Simulation summary

ZnAl₂Te₄ [Fd3̄m, No. 227]; r2SCAN; total energy with respect to the P4̄2m structure 80.63 meV/atom
defect chalcopyrite ZnAl₂Se₄; r2SCAN; total energy with respect to the P4̄2m structure -10.04 meV/atom